Computed values

[PBEsol ΔSCF on r2SCAN+rVV10 geometries] dehydrated amorphous SiO2 with strained, exposed Si sites and 1.4 free OH/nm², C atom (bonded to 3 H and N; one of 2 alike) of intact adsorbed HNMe2, coverage 0.69 per nm² (remark: not checked against measurements; one small patch, and a learned potential made the glass; the surface is metastable, as it has a lower form): core-level C 1s binding-energy shift (relative to C bonded to 3 H and N in gaseous HNMe2) = 1.06 eV